Computed values

As measured, unstrained CdTe (zinc blende, F-43m) has a hole mobility of 100 cm²/(V s) (approximate). As measured, unstrained CdTe (zincblende, F-43m) has an electron mobility of 1050 cm²/(V s) (300 K, high purity). PBEsol on HSE06 bands + SOC gives zinc blende CdTe (uniaxial strain ε = +1% along [111]) an electron mobility averaged over all directions at 300 K of 1199 cm² V⁻¹ s⁻¹, a longitudinal electron mobility (parallel to stress, 300 K) of 1202 cm² V⁻¹ s⁻¹, a mean transverse electron mobility (⊥ to the loading axis, 300 K) of 1197 cm² V⁻¹ s⁻¹, a 300 K hole mobility μ$_{p}$, avg. over crystal directions of 99.12 cm² V⁻¹ s⁻¹, a hole mobility parallel to the applied stress at 300 K of 66.63 cm² V⁻¹ s⁻¹ and an average μ$_{h}$ normal to the stress axis at 300 K of 115.4 cm² V⁻¹ s⁻¹.
mBEEF predicts that MgAl$_{2}$GeN$_{4}$ in Pm has a directionally averaged hole effective mass (harmonic mean) of 1.198 mₑ.
HSE12 gives Sr$_{2}$CrNbO$_{6}$ in C2/m (remark: not the ground state) a lowest zone-center optical phonon frequency (negative if imaginary) of 28.06 cm^-1.
r²SCAN gives ZrZnBi in I4/mmm a volume per atom of 22.8 Å³/atom.